{"formula": "Heusler Ru2MnGa", "sg": "Fm-3m", "xc": "r²SCAN", "average linear CTE at 1000 K [×10⁻⁶ K⁻¹]": 10.3, "average linear CTE at 1300 K [×10⁻⁶ K⁻¹]": 10.6}